First-principles data

[r2SCAN on r2SCAN+rVV10 geometries] isolated slab with 6 metal-atom layers built from bulk ferroelectric Pca21 ZrO2 in the (100) orientation, polar axis along c, 1×2 supercell, clean surfaces, 2 Y substituting for Zr in the outermost cation layer, 1 O vacancy, both per 51 Å² supercell (remark: not checked against measurements; the doped film is only metastable): E_sol (from bixbyite Y2O3, releasing m-ZrO2) = 0.305 eV per Y, vacuum-level step change ΔΔE_vac (doped minus undoped, dopant side minus opposite side) = -0.93 eV